DFT results

DFT (r2SCAN) gives Sr12Ni2Sn5 (space group P-6) a volume per atom of 35.8 Å³/atom. DFT (PBE) gives La2AsTe (space group R-3m) a volume per atom of 31.8 Å³/atom. hybrid DFT (HSE06) gives BaNiF4 (space group Cmc21) a calculated E_g of 6.23 eV. DFT (PBE) gives CsScSe2 (space group R-3m) a ρ of 4.70 g/cc, a formation energy with respect to competing phases of -94 meV per atom and an atomization energy per atom of 4.09 eV atom⁻¹. DFT (r2SCAN) gives Li3Tl (space group Pm-3m) a ρ of 4.91 g/cc, an atomization energy per atom of 1.92 eV atom⁻¹ and a DOS(E_F) of 0.40 per eV per atom. r²SCAN+rVV10 gives SnBrF (space group Cmce) a calculated E_g of 2.81 eV. DFT (r2SCAN) gives K10Na5Al5H26 (space group Imm2) a ρ of 1.67 g/cc, a formation energy with respect to competing phases of 25 meV per atom, an atomization energy per atom of 2.31 eV atom⁻¹ and a DOS(E_F) of 0.02 per eV per atom. DFT (r2SCAN) predicts that KBiFe2O5 (space group P4/mmm) has a magnetisation μ_0M computed with the r²SCAN functional of 0.00 T. Experimentally, InCl (P213) has a density of 4.19 g/cm³ (yellow form) and a cohesive energy of 2.95 eV per atom. r²SCAN+rVV10 predicts that InCl (space group R3) has a ρ of 4.42 g/cc, a formation energy with respect to competing phases of 24 meV per atom and an atomization energy per atom of 2.97 eV atom⁻¹. r²SCAN+D3 gives RbBr·H2O (space group Pmma) a calculated direct band gap of 4.93 eV. DFT (PBE) gives Ti5As3 (space group P63/mcm) a total magnetic moment per atom of 0.00 Bohr magnetons per atom. hybrid DFT (HSE06) predicts that K3AgO2 (space group P42/mcm) has a calculated E_g of 2.95 eV. r²SCAN+rVV10 predicts that ordered Na0.8Li0.2I (space group Immm) has a volume per atom of 31.5 Å³/atom. DFT (r2SCAN) gives LiMgB (space group P63/mmc) a ΔH_f of -0.09 eV atom⁻¹. DD-RSH-CAM with spin-orbit coupling gives CeMgF6 (space group Fm-3m) a calculated DD-RSH-CAM E_g(min. direct) − E_g(fundamental) of 0.00 eV. In the lab, FeF3 (R-3c) shows a Néel temperature of 365 K (weak ferromagnet). r²SCAN linear response, Monte Carlo gives rhombohedral FeF3 (space group R-3c) (transition: Néel) an antiferromagnetic ordering temperature T_N from linear-response exchange parameters of 490 K. hybrid DFT (HSE06) gives KAuBr4 (space group P21/c) a calculated E_g of 2.37 eV. r²SCAN+rVV10 gives RbTlTe2 (space group I4/mcm) a calculated E_g of 0.37 eV. r²SCAN+rVV10 gives Ta2CCl2 (space group R-3m) (no spin) a ρ of 8.74 g/cc, an atomization energy per atom of 6.54 eV atom⁻¹ and a DOS(E_F) of 0.31 per eV per atom. r²SCAN+U+rVV10 predicts that layered Li2MnO3 has a total magnetic moment per atom of 0.00 Bohr magnetons per atom. r²SCAN+U predicts that NaCoMn2O6 (space group P1) has a total magnetic moment per atom of 0.60 Bohr magnetons per atom. rev-vdW-DF2 predicts that HfSeBr2 (space group C2/m) has a calculated E_g of 1.29 eV. DFT (PBE) predicts that LiSr2TcO6 (space group I4/m) has a ρ of 5.03 g/cc, a formation energy with respect to competing phases of -78 meV per atom and an atomization energy per atom of 5.24 eV atom⁻¹. r²SCAN+rVV10 predicts that RbAl2NbO6 (space group P-31m) has a Debye-averaged speed of sound of 1.86 km/s, a maximum sound velocity over all directions of 8.42 km/s, a minimum acoustic velocity v_min over all propagation directions of 0.74 km/s, an acoustic impedance Z (polycrystal) of 19.7 MRayl and a κ_min (Cahill, 300 K) of 0.90 W m-1 K-1. DFT (r2SCAN) gives TlSbSe2 (space group P21/c) a total magnetic moment per atom of 0.00 Bohr magnetons per atom. DFT (r2SCAN) predicts that KMn2Zn2As3 (space group Pmmm) has a maximum local moment m_max of 3.97 μ_B, a magnetisation μ_0M of 0.00 T and an energy of the lowest non-ferromagnetic order relative to the ferromagnetic state of -245.5 meV per magnetic atom. r²SCAN+rVV10 gives ordered ZrI0.5Br1.5 (space group Pmn21) a ρ of 5.48 g/cc, a formation energy with respect to competing phases of 16 meV per atom and an atomization energy per atom of 4.36 eV atom⁻¹. DFT (r2SCAN) predicts that GdPaO4 (space group I41/amd) has a volume per atom of 13.2 Å³/atom. DFT (r2SCAN) predicts that ZrTiS2 (space group P-6m2) has a G of 97 GPa and a Young's modulus (Y) of 239 GPa. DFT (r2SCAN) predicts that Tl4Mn3Cl12 (space group Im-3m) has a maximum local moment m_max of 3.89 μ_B, a magnetisation μ_0M of 0.31 T, a magnitude of the spin polarization at the Fermi level of 100 % and an energy of the lowest non-ferromagnetic order relative to the ferromagnetic state of 43 meV per magnetic atom. DFT (r2SCAN) predicts that ZnS2O7 (space group P21) has a calculated E_g of 5.65 eV. DFT (r2SCAN) predicts that ScCuSn (space group R3m) has a ρ of 6.48 g/cc, a formation energy with respect to competing phases of 21 meV per atom, an atomization energy per atom of 4.31 eV atom⁻¹ and a DOS(E_F) of 0.16 per eV per atom.